compound, symmetry, method, energy of mixing from BaBiO3 and BaSbO3 in the R-3 structure [meV/atom]
Ba2BiSbO6, R-3, vdW-DF-C09, -103.5